With r2SCAN+U, we obtain for Br6 Cd1 In1 Pu1 in P-31c a magnetic moment at the Pu site of 4.82 μB.